We ran r2SCAN+rVV10 on a gain peak (mostly the O-H stretch of hydrogen-bonded OH bonded to Si; the higher in wavenumber of 2 such) in the infrared difference spectrum (after less before, reacting groups only, field normal to the surface, 20 cm-1 line width) of the step O-H* + SiMe3(OEt) → O-SiMe2(OEt)* + CH4 on α-cristobalite SiO2(101) with a single-silanol density of 4.9 nm⁻² (1.6 nm² cell) (remark: such values missed their lab check in r2SCAN+rVV10; the product may have lower forms) and found that its harmonic wavenumber is 3558 cm-1.
We ran r2SCAN+rVV10 on the band of the rock of CH3 bonded to Si (mixed with the rock of CH3 bonded to Ru and Si; the lower in wavenumber of 2 such; one mode per cell) at the reacting site before the step SiMe3* → SiMe2* + Me* (earlier: SiMe3(NMe2) dissociates at its bond to NMe2) on uncovered (0001) face of ruthenium (1.0 nm² cell) (remark: such values missed their lab check in r2SCAN+rVV10) and found that its harmonic wavenumber is 709 cm-1.
We ran RPBE at r2SCAN's lattice on a Nb–H defect pair (Nb_Hf–H_i) in baddeleyite-type hafnium oxide (charge -1, C1 symmetry, local vibrational mode: the highest of 3, mainly a stretch of Nb-H) and found that its harmonic wavenumber is 1712 cm-1.
When a N–N defect pair (N_Ge–N_Ge) in germanium-I (at the measured lattice, charge 0, D3d symmetry, local vibrational mode: the 2nd highest of 3, shared by the defect's N and N, 2-fold degenerate) is calculated with DFT-r2SCAN (remark: a nearby empty level may soften the modes too much; the cell may be too small), the harmonic wavenumber is 562 cm-1, the harmonic wavenumber (64-site cell, one k-point) is 583 cm-1 and the harmonic wavenumber (¹⁵N in place of ¹⁴N at both of the defect's N) is 544 cm-1.
We ran DFT-PBEsol on the band of the Si-O stretch of O bonded to Ga and Si (mixed with the Ga-O stretch of O bonded to Ga and Si; one mode per cell) at the reacting site before the step O-SiH2(NHtBu)* + H2O → O-SiH2(OH)* + tBuNH2 (earlier: SiH2(NHtBu)2 binds at O-H and loses NHtBu as tBuNH2) on amorphous InGaZnO4 with a surface OH density of 6.9 nm⁻² (1.2 nm² cell) (remark: such values missed their lab check in r2SCAN+rVV10; one small patch, and a learned potential made the glass) and found that its harmonic wavenumber is 957 cm-1.
When an Al–N defect pair (Al_Zr–N_O) in ordered Hf0.5Zr0.5O2 [Pc, No. 7] (polar orthorhombic phase, Hf and Zr in alternate (001) planes, charge +3, at a 3-fold site of O, C1 symmetry, local vibrational mode: the highest of 2) is calculated with RPBE at r2SCAN's lattice (remark: its lab check passed, but had no case like this), the harmonic wavenumber is 1113 cm-1.
We ran r2SCAN+rVV10 on the band of the Si-F stretch of F bonded to Si (mixed with the antisymmetric Si-N stretch of NH bonded to two Si; motion of the slab's own bonds; 9 modes per cell) on β-Si3N4(0001) with 6.0 F and 6.0 NH per nm² (1.5 nm² cell) (remark: such values missed their lab check in r2SCAN+rVV10) and found that its harmonic wavenumber (intensity-weighted mean) is 885 cm-1 and its harmonic wavenumber with D in place of H is 887 cm-1.
When the band of the rock of CH3 bonded to N (the highest in wavenumber of 4 such; one mode per cell) at the reacting site after the step SiMe3(NMe2) → SiMe3* + NMe2* on uncovered (111) face of gold (1.2 nm² cell) is calculated with DFT-PBEsol (remark: such values missed their lab check in r2SCAN+rVV10; the real surface's full reconstruction is left out; the product may have lower forms), the harmonic wavenumber is 1150 cm-1.